Calculated properties

MgCdSe2 (space group P-3m1)
functional: PBEsol
elastic constant C33: 130.1 GPa
elastic constant C44: 14.48 GPa
Poisson's ratio (Hill average): 0.353
longitudinal speed of sound in a polycrystal: 4.113 km/s
transverse speed of sound in a polycrystal: 1.961 km/s
elastic Debye temperature: 236.1 K